DFT results

Compound & Space group & Case & Method & Result \\
\hline
BiCd$_2$AcO$_6$ & #146 & - & r²SCAN & volume 15.3 Å³/atom \\
Pb$_2$Mg$_5$SrO & #8 & - & HSE06 & calculated band gap 0.00 eV \\
Ge$_2$Si$_{11}$C & #44 & - & r²SCAN & energy of formation 0.14 eV/atom \\
SiH4 & C2/c & - & PBEsol+D3(BJ) & onset of strong absorption (10 per μm) 5.898 eV; reflectance at 589 nm 9.422 %; refractive index at 589 nm 1.886; extinction coefficient at 589 nm 0.000; refractive index at 193 nm 3.078; extinction coefficient at 193 nm 0.908 \\
Cd$_5$ZnHg$_6$Se$_4$Te$_8$ & #42 & shear strain of +3.6% between the [100] and [010] directions & PBEsol & energy relative to the unstrained cell 1.077 meV/atom; shear stress 0.310 GPa \\
Pt$_2$SnSSe$_5$ & #156 & - & HSE06+D3 & lattice constant a 3.708 Å; lattice constant c 16.84 Å; density 7.753 g/cm³; mean distance to the nearest neighbour 2.537 Å; shortest distance from Se to its first shell of neighbours 2.482 Å; longest distance from Se to its first shell of neighbours 2.675 Å \\
NbBiSr$_2$O$_6$ & #12 & - & HSE06 & density 6.472 g/cm³; mean distance to the nearest neighbour 2.123 Å; lattice constant a 10.13 Å; lattice constant b 5.914 Å; lattice constant c 5.955 Å; β of the conventional cell 124.4 ° \\
Sn$_3$S$_2$Te$_4$ & #156 & - & rev-vdW-DF2 & volume 28.7 Å³/atom \\